Calculated properties

the reaction Mo(N(CH3)2)4* → Mo(CH3NCH2)(N(CH3)2)3* + H* on Mo(110) precovered with 9.1 NH per nm² (1.75 nm² surface supercell) was studied in harmonic transition-state theory on optB88-vdW//rev-vdW-DF2 (remark: the same calculation in rev-vdW-DF2 missed its lab check on clean surfaces' barriers; the layer rearranges into a higher form than its reference, and a lower one may exist; the layer has a lower arrangement that the search missed; may be too fast, as any rise to the separated fragments isn't counted), where its log10 of the forward rate constant in s⁻¹ at 200 °C equals 7.9, its log10 of the forward rate constant in s⁻¹ at 300 °C equals 8.7 and its log10 of the forward rate constant in s⁻¹ at 400 °C equals 9.3. Within r2SCAN on HSE06 geometries, N on the B site (NB) in c-BN (charge -1, spin 1/2, about Cs symmetry, nucleus: B with 4 N at 1.48 to 1.58 Å, 1.48 Å from the atom with the most spin, mean of 2 alike) (remark: in a test radical the isotropic part was over 25% off the all-electron value) is found to have a ¹¹B isotropic HFCC of -15.3 MHz and a dipolar hyperfine coupling T of ¹¹B (A∥ = a_iso + 2T) of 1.98 MHz. Within DFT-LDA, an α-In2Se3-type monolayer of Al2SSe2 (Se-Al-S-Al-Se from the bottom) (in a form with sixfold metals and the middle anion centred (AbCaB), on its own relaxed lattice) (remark: not checked against measurements) is found to have an E − E_polar of 195.02 meV per 5-atom cell. A loss peak (mostly the O-H stretch of OH bonded to Hf) in the infrared difference spectrum (after less before, reacting groups only, field normal to the surface, 20 cm-1 line width) of the step O-H* + RuCp2 → O-Ru(C5H5)* + CpH on hydroxylated monoclinic HfO2(-111), with 2.3 terminal OH and 2.3 bridging OH per nm² (1.3 nm² cell) was studied in r2SCAN+rVV10 (remark: not checked against measurements; the product may have lower forms), where its infrared (IR) absorption intensity lost per simulation cell, as for one line of the same height equals 9.8 km/mol.